{"formula": "amorphous multicomponent oxide with In, Ga and Zn cations in a mole ratio of 3:2:1", "case": "O atom (bonded to 3 In and 1 Ga; 3.70 Å from the defect) at interstitial H (charge +1; as a hydroxyl; nearest metals Ga at 2.5 Å, In at 2.6 Å, Ga at 2.6 Å, In at 2.7 Å and In at 2.8 Å)", "xc": "HSE06 on r2SCAN geometries", "remark": "such values missed their lab check; a learned potential made the glass", "C_Q(¹⁷O) [MHz]": 1.68}
{"formula": "amorphous In-Ga-Zn oxide (In:Ga:Zn = 5:1:6)", "case": "O atom (neighbours Zn at 1.96 Å (which has 4 O), Zn at 2.02 Å (4 O), Zn at 2.08 Å (3 O), In at 2.26 Å (6 O); 2.35 Å from the defect) at an O vacancy (charge 0; the missing O was bonded to 4 Zn; nearest metals Zn at 1.6 Å, Zn at 1.6 Å, Zn at 1.7 Å, Zn at 2.1 Å and Ga at 3.5 Å)", "xc": "LAK on r2SCAN geometries", "remark": "such values missed their lab check; a learned potential made the glass", "C_Q(¹⁷O) [MHz]": -1.50, "electric-field-gradient (EFG) asymmetry η": 0.55}
{"formula": "amorphous In-Ga-Zn oxide (In:Ga:Zn = 4:1:1)", "case": "O atom (bonded to 1 In, 1 Ga and 1 Zn; to 1 In, 2 Ga and 1 Zn without the defect; 2.37 Å from the defect) at an O vacancy (charge +2; the missing O was bonded to 2 In, 1 Ga and 1 Zn; nearest metals Zn at 2.2 Å, Ga at 2.3 Å, In at 2.5 Å, In at 2.5 Å and Ga at 3.2 Å)", "xc": "HSE06 on r2SCAN geometries", "remark": "such values missed their lab check; a learned potential made the glass; includes a lasting rearrangement of the glass", "C_Q(¹⁷O) [MHz]": 3.60}
{"formula": "amorphous In-Ga-Zn oxide (In:Ga:Zn = 1:4:1)", "case": "O atom (bonded to 2 Ga and 1 Zn; 3.00 Å from the defect) at an O vacancy (charge 0; the missing O was bonded to 3 Ga; nearest metals Ga at 2.2 Å, Ga at 2.3 Å, Ga at 2.3 Å, Zn at 2.8 Å and Ga at 3.1 Å)", "xc": "LAK on r2SCAN geometries", "remark": "such values missed their lab check; a learned potential made the glass; includes a lasting rearrangement of the glass", "C_Q(¹⁷O) [MHz]": 4.72}
{"formula": "amorphous multicomponent oxide with In, Ga and Zn cations in a mole ratio of 1:2:1", "case": "O atom (bonded to 1 Ga and 2 Zn; 2.93 Å from the defect) at an O vacancy holding two H (charge +2; as one H on metal and a hydroxyl; the missing O was bonded to 1 In, 1 Ga and 1 Zn; nearest metals Zn at 1.9 Å, Ga at 2.1 Å, In at 2.9 Å, Ga at 3.3 Å and Ga at 3.3 Å)", "xc": "r2SCAN", "remark": "such values missed their lab check; a learned potential made the glass", "C_Q(¹⁷O) [MHz]": 4.89, "electric-field-gradient (EFG) asymmetry η": 0.14}
{"formula": "amorphous Ga-Zn-O with Ga:Zn = 2:1", "case": "O atom (bonded to 2 Ga and 2 Zn; 2.91 Å from the defect) at interstitial H (charge -1; as H on metal; nearest metals Ga at 1.6 Å, Zn at 1.9 Å, Ga at 3.0 Å, Ga at 3.3 Å and Ga at 3.6 Å)", "xc": "r2SCAN", "remark": "such values missed their lab check; a learned potential made the glass; usually not the lowest form at this charge; includes a lasting rearrangement of the glass", "C_Q(¹⁷O) [MHz]": -4.00, "electric-field-gradient (EFG) asymmetry η": 0.34}
{"formula": "amorphous multicomponent oxide with In, Ga and Zn cations in a mole ratio of 2:3:1", "case": "O atom (bonded to 2 In and 1 Ga; 3.36 Å from the defect) at an O vacancy (charge 0; the missing O was bonded to 2 In and 2 Ga; nearest metals Ga at 1.6 Å, In at 2.0 Å, In at 2.2 Å, Ga at 2.2 Å and Zn at 3.5 Å)", "xc": "r2SCAN", "remark": "such values missed their lab check; a learned potential made the glass", "C_Q(¹⁷O) [MHz]": 4.76, "electric-field-gradient (EFG) asymmetry η": 0.26}
{"formula": "amorphous In-Zn-O with In:Zn = 1:5", "case": "O atom (bonded to 1 In and 3 Zn; 3.12 Å from the defect) at an O vacancy holding one H (charge +1; as H on metal; the missing O was bonded to 2 In and 2 Zn; nearest metals Zn at 2.0 Å, Zn at 2.0 Å, In at 2.2 Å, In at 2.9 Å and Zn at 3.2 Å)", "xc": "HSE06 on r2SCAN geometries", "remark": "such values missed their lab check; a learned potential made the glass", "C_Q(¹⁷O) [MHz]": 2.00}
{"formula": "amorphous multicomponent oxide with In, Ga and Zn cations in a mole ratio of 1:3:2", "case": "O atom (bonded to 1 In and 2 Zn; 3.27 Å from the defect) at an O vacancy (charge +2; the missing O was bonded to 2 In, 1 Ga and 1 Zn; nearest metals Zn at 2.2 Å, In at 2.3 Å, In at 2.3 Å, Ga at 2.9 Å and Ga at 3.2 Å)", "xc": "r2SCAN", "remark": "such values missed their lab check; a learned potential made the glass", "C_Q(¹⁷O) [MHz]": 5.98, "electric-field-gradient (EFG) asymmetry η": 0.50}
{"formula": "amorphous In-Ga oxide (In:Ga = 1:1)", "case": "O atom (bonded to 2 In and 1 Ga; 1.54 Å from the defect) at interstitial H (charge -1; as a hydroxyl; nearest metals Ga at 2.4 Å, Ga at 2.6 Å, Ga at 2.6 Å, In at 2.7 Å and In at 3.4 Å)", "xc": "r2SCAN", "remark": "such values missed their lab check; a learned potential made the glass; metals trap two of the electrons, and in HSE06 such forms are almost never as stable as charge +1", "C_Q(¹⁷O) [MHz]": 3.35, "electric-field-gradient (EFG) asymmetry η": 0.49}
{"formula": "Ga₂O₃ (amorphous)", "case": "O atom (bonded to 3 Ga; 2.89 Å from the defect) (the higher in coupling of 2 such) at an O vacancy holding one H (charge +1; as H on metal; the missing O was bonded to 3 Ga; nearest metals Ga at 1.7 Å, Ga at 1.9 Å, Ga at 2.8 Å, Ga at 2.9 Å and Ga at 3.2 Å)", "xc": "LAK on r2SCAN geometries", "remark": "such values missed their lab check; a learned potential made the glass", "C_Q(¹⁷O) [MHz]": 5.99}
{"formula": "amorphous In-Ga-O with In:Ga = 1:2", "case": "O atom (bonded to 2 In and 2 Ga; 3.01 Å from the defect) at an O vacancy holding one H (charge +1; as H on metal; the missing O was bonded to 3 Ga; nearest metals Ga at 1.9 Å, Ga at 2.3 Å, Ga at 2.7 Å, Ga at 2.9 Å and Ga at 2.9 Å)", "xc": "HSE06 on r2SCAN geometries", "remark": "such values missed their lab check; a learned potential made the glass", "C_Q(¹⁷O) [MHz]": 4.09}
{"formula": "amorphous In-Ga-O with In:Ga = 1:5", "case": "O atom (bonded to 3 Ga at 1.86 to 1.90 Å), defect-free, quenched sample 6", "xc": "LAK on r2SCAN geometries", "remark": "such values missed their lab check; a learned potential made the glass", "C_Q(¹⁷O) [MHz]": 4.67}
{"formula": "amorphous In-Ga-O with In:Ga = 2:1", "case": "O atom (bonded to 3 In and 1 Ga at 1.86 to 2.56 Å), defect-free, quenched sample 3", "xc": "r2SCAN with semicore states", "remark": "such values missed their lab check; a learned potential made the glass", "C_Q(¹⁷O) [MHz]": 4.19}
{"formula": "amorphous In-Zn-O with In:Zn = 2:1", "case": "O atom (bonded to 1 In and 2 Zn; 1.99 Å from the defect) at interstitial H (charge -1; as a hydroxyl; nearest metals Zn at 2.4 Å, Zn at 2.6 Å, In at 2.7 Å, In at 2.8 Å and In at 2.8 Å)", "xc": "LAK on r2SCAN geometries", "remark": "such values missed their lab check; a learned potential made the glass; it may ionize in a larger cell; metals trap two of the electrons, and in HSE06 such forms are almost never as stable as charge +1", "C_Q(¹⁷O) [MHz]": -4.80}
{"formula": "amorphous Ga-Zn-O with Ga:Zn = 5:1", "case": "O atom (bonded to 2 Ga; to 2 Ga and 1 Zn without the defect; 1.68 Å from the defect) at interstitial H (charge -1; as a hydroxyl; nearest metals Zn at 2.2 Å, Ga at 2.6 Å, Ga at 2.7 Å, Ga at 2.8 Å and Ga at 2.9 Å)", "xc": "LAK on r2SCAN geometries", "remark": "such values missed their lab check; a learned potential made the glass; metals trap two of the electrons; includes a lasting rearrangement of the glass", "C_Q(¹⁷O) [MHz]": -4.21}
{"formula": "amorphous In-Zn-O with In:Zn = 1:1", "case": "O atom (bonded to 2 In and 2 Zn; 3.21 Å from the defect) at an O vacancy (charge +2; the missing O was bonded to 4 In; nearest metals In at 2.6 Å, In at 2.7 Å, In at 2.7 Å, In at 2.8 Å and Zn at 3.4 Å)", "xc": "r2SCAN", "remark": "such values missed their lab check; a learned potential made the glass; includes a lasting rearrangement of the glass", "C_Q(¹⁷O) [MHz]": -2.51, "electric-field-gradient (EFG) asymmetry η": 0.55}
{"formula": "amorphous In-Zn oxide (In:Zn = 5:1)", "case": "O atom (bonded to 4 In; 2.63 Å from the defect) at an O vacancy holding two H (charge +2; as one H on metal and a hydroxyl; the missing O was bonded to 3 In; nearest metals In at 1.9 Å, In at 2.2 Å, In at 2.7 Å, In at 3.1 Å and In at 3.3 Å)", "xc": "LAK on r2SCAN geometries", "remark": "such values missed their lab check; a learned potential made the glass", "C_Q(¹⁷O) [MHz]": 1.67}
{"formula": "amorphous multicomponent oxide with In, Ga and Zn cations in a mole ratio of 3:1:1", "case": "O atom (bonded to 4 In; 3.94 Å from the defect) at interstitial H (charge -1; as H on metal; nearest metals Zn at 1.6 Å, In at 1.9 Å, In at 2.3 Å, Zn at 3.0 Å and Zn at 3.5 Å)", "xc": "HSE06 on r2SCAN geometries", "remark": "such values missed their lab check; a learned potential made the glass; usually not the lowest form at this charge", "C_Q(¹⁷O) [MHz]": -1.57}
{"formula": "amorphous Ga-Zn-O with Ga:Zn = 1:1", "case": "O atom (bonded to 1 Ga and 2 Zn; 3.45 Å from the defect) at an O vacancy (charge +2; the missing O was bonded to 2 Ga and 1 Zn; nearest metals Zn at 2.0 Å, Ga at 2.2 Å, Ga at 2.9 Å, Zn at 3.3 Å and Ga at 3.5 Å)", "xc": "HSE06 on r2SCAN geometries", "remark": "such values missed their lab check; a learned potential made the glass", "C_Q(¹⁷O) [MHz]": 4.33}
{"formula": "amorphous In-Zn oxide (In:Zn = 1:2)", "case": "O atom (bonded to 1 In and 3 Zn; 3.45 Å from the defect) at interstitial H (charge +1; as a hydroxyl; nearest metals Zn at 2.3 Å, Zn at 2.4 Å, Zn at 2.6 Å, Zn at 2.6 Å and Zn at 2.6 Å)", "xc": "HSE06 on r2SCAN geometries", "remark": "such values missed their lab check; a learned potential made the glass", "C_Q(¹⁷O) [MHz]": 1.79}
{"formula": "amorphous InGaZnO₄ generated with a cooling rate of 3 K/ps", "case": "O atom (bonded to 1 In, 2 Ga and 1 Zn; to 2 Ga and 1 Zn without the defect; 3.83 Å from the defect) at an O vacancy with one H 2.1 Å away (charge -1; as H on metal; the missing O was bonded to 2 In, 1 Ga and 1 Zn; the metals nearest to the vacant site are In at 1.3 Å, In at 2.1 Å, Ga at 2.3 Å, Zn at 2.7 Å and Ga at 3.4 Å)", "xc": "LAK on r2SCAN geometries", "remark": "such values missed their lab check; a learned potential made the glass; metals trap two of the electrons, and in HSE06 such forms are almost never as stable as charge +1", "C_Q(¹⁷O) [MHz]": -3.81}
{"formula": "amorphous multicomponent oxide with In, Ga and Zn cations in a mole ratio of 10:1:1", "case": "O atom (bonded to 4 In; 3.55 Å from the defect) at an O vacancy holding two H (charge 0; as two H on metals; the missing O was bonded to 2 In and 1 Ga; nearest metals In at 1.8 Å, In at 2.1 Å, Ga at 2.9 Å, In at 3.2 Å and In at 3.5 Å)", "xc": "LAK on r2SCAN geometries", "remark": "such values missed their lab check; a learned potential made the glass; the sign means little, as η is near 1", "C_Q(¹⁷O) [MHz]": 1.16}